Calculated properties

[r2SCAN+rVV10] LiAgCl4 (C2/c): electron mass (along [10−1]) = 0.95 m_e, electron mass (along [101]) = 1.1 m_e, electron mass (along b) = 4.2 m_e
[DFT (r2SCAN)] CsMgZn3As2P (Pmm2): electron mass (along b) = 0.17 m_e, electron mass (along a) = 0.20 m_e, electron mass (along c) = 4.3 m_e
[r2SCAN+rVV10] Cs3Pb2US6 (C2/m): electron mass (at 10° from [10−1]) = 3.4 m_e, electron mass (at 17° from [101]) = 5.9 m_e, electron mass (along b) = 8.2 m_e
[DFT (r2SCAN)] Ag2Cr3NbS8 (C2): electron mass (at 13° from the normal to the bc plane) = 0.38 m_e, electron mass (along b) = 0.92 m_e, electron mass (at 13° from c) = 1.1 m_e
[r2SCAN+U] LaPrCr2O8 (I-4m2): electron mass (along c) = 1.5 m_e
[r2SCAN+U] (VO)3(AsO4)2·2H2O (P-1): electron mass (at 3° from b) = 1.1 m_e, electron mass (along a) = 14 m_e
[r2SCAN+rVV10] RbLi2Br3 (Immm): electron mass (along a) = 0.36 m_e, electron mass (along c) = 0.37 m_e, electron mass (along b) = 0.39 m_e
[r2SCAN+rVV10] Cs2NaMg2H7 (I4/mmm): electron mass (in the ab plane) = 0.57 m_e, electron mass (along c) = 1.3 m_e
[DFT (r2SCAN)] CsLiTiS3 (Cmcm): electron mass (along c) = 0.43 m_e, electron mass (along a) = 0.85 m_e, electron mass (along b) = 12 m_e
[DFT (r2SCAN)] CaBi7Ti6O24 (P1): electron mass (at 21° from a) = 2.5 m_e, electron mass (at 21° from b) = 3.3 m_e
[DFT (r2SCAN)] TiO(SO4) (C2/c): electron mass (at 2° from the normal to the bc plane) = 1.4 m_e, electron mass (at 2° from c) = 22 m_e
[r2SCAN+rVV10] Rb3MgBr5 (I4/mcm): electron mass (in the ab plane) = 0.36 m_e, electron mass (along c) = 0.35 m_e
[r2SCAN+U+rVV10] V2I3Br (C2/m): electron mass (along b) = 1.2 m_e, electron mass (normal to the ab plane) = 5.3 m_e, electron mass (along a) = 7.1 m_e
[DFT (r2SCAN)] Li5SbS3I2 (Pnnm): electron mass (along c) = 0.39 m_e, electron mass (along a) = 0.68 m_e, electron mass (along b) = 1.5 m_e
[DFT (r2SCAN)] Ag2VO2(AsO4) (P-1): electron mass (at 7° from a) = 1.2 m_e, electron mass (at 16° from the normal to the ab plane) = 7.2 m_e, electron mass (at 15° from b) = 19 m_e
[r2SCAN+U] CaTi2O4 (Pmmn): electron mass (along a) = 1.1 m_e, electron mass (along c) = 46 m_e, electron mass (along b) = 49 m_e